Simulation summary

Ga2PtU [#63] was studied in DFT (PBE), where its enthalpy of formation equals -0.5 eV per atom.

Ni2KO4 [#11] was studied in r2SCAN+rVV10 (remark: the magnetic order is undecided), where its maximum on-site magnetic moment equals 0.81 μB, its volume magnetization μ0M equals 0.14 T and its energy gain of the FM state over the most stable alternative spin configuration equals 0.0 meV per magnetic atom.

Within r2SCAN meta-GGA, SrAgPb [P-6m2] is found to have a net spin moment of 0.0 μ_B/atom.

Within r2SCAN meta-GGA, AlCo3S8 [#148] is found to have an enthalpy of formation of -0.5 eV per atom.

InFeMnO4 [#160] was studied in r2SCAN+U, where its enthalpy of formation equals -1.9 eV per atom.

Within r2SCAN linear response, Monte Carlo, Pd2NiRb3F9 [#123] is found to have a Néel point calculated by the linear-response method of 647 K.

TiTl3OBr5 [#1] was studied in r2SCAN+rVV10, where its average volume per atom equals 29 Å³/atom.

Within r2SCAN meta-GGA, Al2RuMn2 [#139] is found to have an enthalpy of formation of -0.4 eV per atom.

Within DFT (PBE), CuHfMg [#129] is found to have an enthalpy of formation of -0.1 eV per atom.

Fe5V3O12 [C2] (element: V) was studied in PBEsol+U+V (U and V by linear response), where its fundamental gap from Hubbard-corrected PBEsol (PBEsol+U+V) equals 2.83 eV.

Within r2SCAN meta-GGA, alpha-Gd2S3 is found to have a net spin moment of 0.0 μ_B/atom.

Fe2PrP2 [#139] was studied in r2SCAN meta-GGA, where its compression modulus equals 96 GPa.